Calculated properties

Q: What does r²SCAN+rVV10 give for LaYBi (I4/mmm, #139)?
A: The La 5d PDOS per atom integrated over occupied states is 2.5, the occupied La 5d band centre relative to E$_{F}$ is -1.51 eV, the La 4f PDOS per atom integrated over occupied states is 0.2, the occupied La 4f band centre relative to E$_{F}$ is -1.08 eV, the Y 4d PDOS per atom integrated over occupied states is 2.0 and the occupied Y 4d band centre relative to E$_{F}$ is -1.87 eV.

Task: estimate the r²SCAN+rVV10 result for La$_{6}$TeSe$_{3}$S$_{2}$ (C2/m, #12).
Answer: La 5d PDOS per atom integrated over occupied states 2.1, La 4f PDOS per atom integrated over occupied states 0.2, occupied La 4f band centre relative to E$_{F}$ -2.25 eV, Te 5s PDOS per atom integrated over occupied states 1.5, occupied Te 5s band centre relative to E$_{F}$ -12.23 eV and Te 5p PDOS per atom integrated over occupied states 4.3